At the PET-OMat-S (machine-learned potential) level, hexagonal Sc3RuGa2Al3 (P-62m, hexagonal) (remark: without LO-TO splitting) shows a top zone-centre optical mode of 352 cm^-1.
At the LDA level, hexagonal Y3Ir2CuAl3 (P-62m, hexagonal) (remark: doubtful: it includes the strain energy of another functional's geometry) shows a formation enthalpy of -0.75 eV/atom.
At the r2SCAN level, tetragonal Si5CGe4 (I-4m2, tetragonal) (at 12 gigapascals) shows a lowest Γ-point phonon frequency excluding acoustic modes (imaginary reported as negative) of 68.95 cm^-1.
At the PBEsol+DMFT level, tetragonal BaMnGa2Ge (P4/mmm, tetragonal) (+2.4% biaxial strain parallel to (100)) shows a theoretical energy band gap of 0.00 eV.
According to LDA, tetragonal MnFeTe2 (P-4m2, tetragonal) has an electronic DOS in a window of about ±0.2 eV centered on the Fermi energy of 0.610 states/eV per atom, a ⟨v_F⟩ of 3.225 10⁵ m/s, a spin polarization ratio near the Fermi energy of 20.94 % and a largest atomic spin magnetic moment of 2.093 μ_B.
According to PBEsol, trigonal ordered Rb0.5Na0.5ZnBi (P-3m1, trigonal) has an elastic tensor component C44 of 12.12 GPa, a Voigt-Reuss-Hill Poisson ratio ν_VRH of 0.236, an isotropic aggregate V_P of 2.701 km s⁻¹, a transverse sound velocity v_t of the polycrystalline aggregate of 1.588 km s⁻¹ and an elastic Debye temperature θ_D of 169.9 K.
At the PBEsol+U level, tetragonal NaTbO2 (I41/amd, tetragonal) (+0.5% biaxial strain parallel to (001)) shows a theoretical energy band gap of 3.77 eV.
At the HSE06 level, orthorhombic HfTi2O (Cmmm, orthorhombic) shows an electronic DOS in a window of about ±0.2 eV centered on the Fermi energy of 0.384 states/eV per atom and a ⟨v_F⟩ of 4.260 10⁵ m/s.
At the TM level, BaSrCrTaO6 (F-43m) (remark: not the ground state) shows a formation enthalpy of -2.95 eV/atom.
At the PBE0 level, InBAl3N5 (R3m) shows a theoretical direct band gap of 3.003 eV.
At the PBEsol level, trigonal LaZrCo2Si2 (P-3m1, trigonal) (-3% biaxial strain parallel to (0001)) shows an electronic DOS in a window of about ±0.2 eV centered on the Fermi energy of 0.933 states/eV per atom, an E_strain of 21.34 meV per atom and an average in-plane stress (tensile positive) of -6.055 GPa.
According to r2SCAN, monoclinic AgZnAlS3 (Cm, monoclinic) has a lowest Γ-point phonon frequency excluding acoustic modes (imaginary reported as negative) of 48.79 cm^-1.
According to HISS, orthorhombic Rh5Sb3 (Cmmm, orthorhombic) has an electronic DOS in a window of about ±0.2 eV centered on the Fermi energy of 0.602 states/eV per atom.
According to PBEsol, monoclinic ordered Zn0.5Cd0.5Se0.25Te0.75 (C2, monoclinic) (at the lattice parameters of Zn2Cd2STe3) (remark: without LO-TO splitting) has a top zone-centre optical mode of 217 cm^-1.
At the HISS level, monoclinic RbSnInBr4Cl2 (C2, monoclinic) shows a cell volume per atom of 37.5 Å3/atom.
At the LDA level, tetragonal Rb2MoCl4Br2 (I4/mmm, tetragonal) shows a net magnetization of 0.22 μ_B/atom.